{"formula": "Ag6Au2V", "sg": "C2/m", "xc": "PBEsol+DMFT", "remark": "not the ground state", "maximum long-time d-shell magnetic moment in the paramagnetic phase [μ_B]": 3.225, "maximum instantaneous local moment of a d shell [μ_B]": 3.427}
{"formula": "RhAgNa2Cl6", "sg": "Fm-3m", "xc": "PBEsol+DMFT", "maximum long-time d-shell magnetic moment in the paramagnetic phase [μ_B]": 0.033, "maximum instantaneous local moment of a d shell [μ_B]": 1.099}
{"formula": "CrScC2", "sg": "P4/nmm", "xc": "PBEsol+DMFT", "maximum long-time d-shell magnetic moment in the paramagnetic phase [μ_B]": 0.207, "maximum instantaneous local moment of a d shell [μ_B]": 1.871, "mass enhancement m*/m": 1.155}
{"formula": "CoGeF4", "sg": "C2/c", "xc": "PBEsol+DMFT", "maximum long-time d-shell magnetic moment in the paramagnetic phase [μ_B]": 2.928, "maximum instantaneous local moment of a d shell [μ_B]": 2.941}
{"formula": "PdY8", "sg": "P-62m", "case": "(0001) in-plane biaxial strain of -2.4%", "xc": "PBEsol+DMFT", "maximum long-time d-shell magnetic moment in the paramagnetic phase [μ_B]": 0.016, "maximum instantaneous local moment of a d shell [μ_B]": 0.753, "mass enhancement m*/m": 1.000}
{"formula": "BaVAs2O8", "sg": "C2/m", "xc": "PBEsol+DMFT", "maximum long-time d-shell magnetic moment in the paramagnetic phase [μ_B]": 0.993, "maximum instantaneous local moment of a d shell [μ_B]": 1.527}
{"formula": "Co3Cu4", "sg": "R3m", "xc": "PBEsol+DMFT", "maximum long-time d-shell magnetic moment in the paramagnetic phase [μ_B]": 0.852, "maximum instantaneous local moment of a d shell [μ_B]": 1.620, "mass enhancement m*/m": 2.272}
{"formula": "PtNi3", "sg": "P6_3/mmc", "xc": "PBEsol+DMFT", "maximum long-time d-shell magnetic moment in the paramagnetic phase [μ_B]": 0.334, "maximum instantaneous local moment of a d shell [μ_B]": 1.056, "mass enhancement m*/m": 2.010}
{"formula": "W4Ti5", "sg": "I4/mmm", "xc": "PBEsol+DMFT", "maximum long-time d-shell magnetic moment in the paramagnetic phase [μ_B]": 0.200, "maximum instantaneous local moment of a d shell [μ_B]": 1.628, "mass enhancement m*/m": 1.128}
{"formula": "full-Heusler SnNi2Hf", "xc": "PBEsol+DMFT", "maximum long-time d-shell magnetic moment in the paramagnetic phase [μ_B]": 0.056, "maximum instantaneous local moment of a d shell [μ_B]": 0.969, "mass enhancement m*/m": 1.196}
{"formula": "WNb2Hf2C5", "sg": "R3m", "xc": "PBEsol+DMFT", "maximum long-time d-shell magnetic moment in the paramagnetic phase [μ_B]": 0.048, "maximum instantaneous local moment of a d shell [μ_B]": 1.653, "mass enhancement m*/m": 1.029}
{"formula": "Zn3Rh4Sb", "sg": "I4/mmm", "xc": "PBEsol+DMFT", "maximum long-time d-shell magnetic moment in the paramagnetic phase [μ_B]": 0.019, "maximum instantaneous local moment of a d shell [μ_B]": 1.080, "mass enhancement m*/m": 1.097}